Relaxed structures from a DFT study of the aqueous cleavage of the Si-Si bond of SiH3-SiH3 (a cluster model of silicon) by OH⁻; 4 further explicit waters

They can include metastable forms and fragments. Learned potentials proposed many of the starting structures.

The reactants' complex (15 H, 5 O and 2 Si atoms, charge -1, singlet), relaxed in B3LYP-D4 in a continuum of water:
22
pbc="F F F"
Si -0.714 0.682 1.97
Si -2.243 -0.992 1.363
O 0.979 -2.667 0.535
O -0.874 0.579 -2.298
O 2.508 1.015 -0.518
O 1.043 -0.927 -1.421
O 0.611 2.819 -1.524
H -0.89 1.881 1.111
H 0.686 0.204 1.844
H -0.945 1.08 3.385
H -2.024 -2.223 2.166
H -3.628 -0.51 1.617
H -2.125 -1.326 -0.079
H 1.49 -1.352 -2.167
H -1.665 0.359 -1.786
H -0.145 -0.056 -1.958
H 1.96 0.223 -0.866
H 2.46 0.945 0.447
H 1.001 -1.987 -0.219
H 1.196 -2.159 1.33
H 1.337 2.292 -1.117
H -0.018 2.119 -1.816

The products' complex (15 H, 5 O and 2 Si atoms, charge -1, singlet), relaxed in B3LYP-D4 in a continuum of water:
22
pbc="F F F"
Si 0.67 -2.122 -0.942
Si -2.123 0.731 -1.864
O 0.276 2.156 2.046
O 0.679 -0.871 0.072
O 1.582 1.546 -0.384
O -1.119 -0.289 1.889
O 2.35 -0.77 2.158
H -0.695 -2.705 -1.134
H 1.165 -1.765 -2.307
H 1.537 -3.25 -0.471
H -1.201 -0.064 -2.71
H -2.697 -0.131 -0.803
H -3.222 1.264 -2.708
H 0.766 2.055 1.199
H -0.487 -0.565 1.154
H 1.739 -0.836 1.37
H 1.231 0.604 -0.296
H 1.09 1.933 -1.122
H -1.985 -0.211 1.463
H -0.287 1.351 2.073
H 2.117 0.079 2.563
H -1.388 1.86 -1.247

An intermediate (15 H, 5 O and 2 Si atoms, charge -1, singlet), relaxed in B3LYP-D4 in a continuum of water:
22
pbc="F F F"
Si -0.899 -0.534 1.554
Si -2.524 0.959 0.738
O -0.538 -1.329 -0.156
O -0.09 0.436 -2.079
O 3.395 0.171 -0.143
O 1.957 -2.226 -0.379
O 1.436 2.156 -0.629
H -1.334 -1.879 2.056
H -1.137 0.129 2.973
H 0.54 -0.128 1.543
H -3.771 0.866 1.559
H -2.96 0.842 -0.688
H -2.041 2.364 0.904
H -1.228 -1.955 -0.426
H -0.311 -0.252 -1.38
H -0.944 0.781 -2.379
H 2.726 0.876 -0.285
H 2.892 -0.67 -0.235
H 2.051 -2.581 -1.276
H 0.998 -1.94 -0.312
H 0.82 1.586 -1.159
H 0.963 2.328 0.198

An intermediate (15 H, 5 O and 2 Si atoms, charge -1, singlet), relaxed in B3LYP-D4 in a continuum of water:
22
pbc="F F F"
Si -2.525 -0.872 -1.666
Si -0.961 -0.027 2.226
O 2.427 -0.61 1.058
O 0.387 1.92 -1.649
O 1.376 -1.571 -1.311
O -1.1 -0.409 -0.956
O 2.074 2.083 0.595
H -3.595 0.129 -1.421
H -2.982 -2.186 -1.147
H -2.268 -0.977 -3.121
H -0.657 1.371 2.752
H -1.979 -0.432 3.285
H 0.248 -0.725 2.856
H 1.72 -0.779 1.707
H -0.157 1.129 -1.454
H 0.98 2 -0.868
H 0.474 -1.173 -1.259
H 1.806 -1.113 -2.05
H -1.11 -0.293 0.082
H 2.08 -0.989 0.213
H 1.531 2.4 1.333
H 2.23 1.126 0.795
